First-principles data

chalcopyrite magnesium silicon arsenide (I-42d) by PET-OMAD-S (machine-learned potential) => polycrystalline shear modulus in the Voigt-Reuss-Hill approximation 24.05 GPa, E<sub>VRH</sub> 63.62 GPa, stiffness matrix element C11 89.82 GPa, stiffness matrix element C12 44.78 GPa, stiffness matrix element C13 52.31 GPa, stiffness matrix element C33 65.41 GPa
ordered Ga<sub>0.5</sub>Al<sub>0.5</sub>As<sub>0.25</sub>P<sub>0.5</sub>Sb<sub>0.25</sub> (Cmm2) by PET-OMAD-S (machine-learned potential) => polycrystalline shear modulus in the Voigt-Reuss-Hill approximation 37.11 GPa, E<sub>VRH</sub> 94.08 GPa, highest Γ-point phonon frequency of the simulation cell 401.4 1/cm, ΔH<sub>mix</sub> relative to Ga<sub>2</sub>Al<sub>2</sub>As<sub>3</sub>Sb (Cmm2) and Ga<sub>2</sub>Al<sub>2</sub>P<sub>3</sub>Sb (Cmm2) 2.414 meV/atom, Hill-averaged Poisson ratio 0.268, empirical-model Hv 5.603 GPa
ordered Cd<sub>0.4</sub>Zn<sub>0.6</sub>Se<sub>0.6</sub>Te<sub>0.4</sub> (R3m) by PBEsol => polycrystalline shear modulus in the Voigt-Reuss-Hill approximation 19.72 GPa, E<sub>VRH</sub> 52.52 GPa, stiffness matrix element C11 80.29 GPa, stiffness matrix element C12 36.96 GPa, stiffness matrix element C13 34.64 GPa, stiffness matrix element C33 95.48 GPa
Sb<sub>3</sub>O<sub>4</sub>Br (P4/mmm) by PBEsol+D3 => polycrystalline shear modulus in the Voigt-Reuss-Hill approximation 45.19 GPa, E<sub>VRH</sub> 115.1 GPa, stiffness matrix element C11 166.5 GPa, stiffness matrix element C12 104.3 GPa, stiffness matrix element C13 43.73 GPa